Calculated properties

An O atom (of a hydroxyl; neighbours Ga at 1.87 Å (which has 4 O), In at 2.14 Å (6 O); H at 1.022 Å; 1.02 Å from the defect) at interstitial H (charge +1; as a hydroxyl; nearest metals Ga at 2.3 Å, Zn at 2.5 Å, Zn at 2.7 Å, In at 2.8 Å and In at 3.5 Å) in InGaZnO4 (amorphous, quench rate = 270 K/ps) (1 eV broadening, energy scale calibrated to ZnO's measured peak) was studied in r2SCAN with half a core hole (remark: not checked against measurements; a learned potential made the glass; includes a lasting rearrangement of the glass), where its oxygen K-edge photoabsorption cross section at peak 1 of 2 equals 0.73 Mb and its peak absorption cross section at the oxygen K edge (2nd peak out of 2) equals 1.27 Mb.
Within optB88-vdW//rev-vdW-DF2, SiF/Mo5Si3(110) (Si-terminated) (remark: the same calculation in rev-vdW-DF2 missed its lab check) is found to have a formation energy relative to HF(g), SiH4(g) and H2(g) of -1.63 eV.
Within HSE06, a vacancy of O in HfSiO4 (I41/amd) (charge -3, spin 1/2, about Cs symmetry) (remark: the state is in doubt) is found to have a total hafnium spin population of 0.48 electrons, a total oxygen spin population of 0.28 electrons and a total silicon spin population of 0.23 electrons.
Within r2SCAN-D4//ωB97X-D3(BJ), the gas-phase dissociative electron attachment e⁻ + MoO2Cl2(AsH3) → MoO2Cl(AsH3) + Cl⁻ (remark: not checked against measurements) is found to have a reaction threshold energy from thermochemistry at 0 K of 0.04 eV.